DFT results

r²SCAN+rVV10 gives intermetallic Ba4HfBi4 (P-43n) a density of 6.70 g/cm³, an energy above competing phases of 1 meV/atom and a cohesive energy of 3.87 eV/atom.

r²SCAN+rVV10 gives Be3Cl3PS2Si (I212121) a density of 2.35 g/cm³, an energy above competing phases of 41 meV/atom and a cohesive energy of 4.20 eV/atom.

r²SCAN predicts that barium zirconium sulfide (Ba4ZrS6) (R-3c) has a density of 4.35 g/cm³, an energy above competing phases of -21 meV/atom and a cohesive energy of 5.19 eV/atom.

r²SCAN predicts that Ba2MgO9SrTa2 (P63/mmc) has a density of 7.06 g/cm³, an energy above competing phases of 52 meV/atom and a cohesive energy of 6.53 eV/atom.

r²SCAN gives SrCuZnGaS4 (Cc) a density of 4.04 g/cm³, an energy above competing phases of 47 meV/atom and a cohesive energy of 3.90 eV/atom.

r²SCAN+rVV10 gives NaP2S6Y (C2) a density of 2.58 g/cm³, an energy above competing phases of 47 meV/atom and a cohesive energy of 4.14 eV/atom.

r²SCAN predicts that intermetallic Mo3Co2Au3 (P2/m) has a density of 13.65 g/cm³, an energy above competing phases of 166 meV/atom, a cohesive energy of 4.41 eV/atom and a states at Fermi level of 0.72 per eV per atom.

r²SCAN predicts that TaMoC2 (P4/mmm) has a density of 11.62 g/cm³, a cohesive energy of 7.46 eV/atom and a states at Fermi level of 0.444 per eV per atom.

r²SCAN predicts that H2MgO4Pt (P21/c) has a density of 7.08 g/cm³, an energy above competing phases of -40 meV/atom and a cohesive energy of 4.37 eV/atom.

r²SCAN gives Mg2AlB2 (Cmmm) a density of 2.50 g/cm³, an energy above competing phases of 111 meV/atom, a cohesive energy of 3.88 eV/atom and a states at Fermi level of 0.24 per eV per atom.

r²SCAN gives intermetallic Pd2CuAl (Fm-3m) a density of 9.28 g/cm³, an energy above competing phases of 13 meV/atom, a cohesive energy of 4.55 eV/atom and a states at Fermi level of 0.39 per eV per atom.

r²SCAN+rVV10 gives mercury gallium tin phosphide (HgGa2SnP4) (I-4) a density of 5.40 g/cm³, an energy above competing phases of 36 meV/atom and a cohesive energy of 3.30 eV/atom.